DFT results

We ran PBEsol on YHf3N5 (Cmcm) and found that its formation energy from the elements is -1.83 eV/atom. We ran r2SCAN on SnIrBr5 (P21/c) (no spin) and found that its formation energy from the elements is -0.60 eV/atom. We ran r2SCAN on orthorhombic ZrIrAu (Cmcm) and found that its formation energy from the elements is -0.63 eV/atom. We ran HSE06 on monoclinic Sn3Ta2O8 (C2/c) and found that its formation energy from the elements is -2.17 eV/atom. We ran r2SCAN on trigonal Hf4Ta2InPbB8 (P3m1) and found that its formation energy from the elements is -0.77 eV/atom. We ran r2SCAN on ZnNi2In2Rh2SnO12 (R3) and found that its formation energy from the elements is -1.34 eV/atom. When monoclinic Na4MgIn2GeSe2S6 (P2/m) is calculated with r²SCANh, the formation energy from the elements is -1.06 eV/atom. We ran r2SCAN on orthorhombic Zr5Si2SbO (Cmcm) and found that its formation energy from the elements is -1.33 eV/atom.